formula, case, functional, remark, ground-state intrinsic atomic orbital (IAO) charge on the oxygen atom [e]
HfO2/Ga-terminated GaAs(001), O atom (bonded to 3 Hf at 2.04 to 2.12 Å; 5.9 Å into the amorphous HfO2 from the interface) in a stack, HSE06, one small model of the interface, -0.75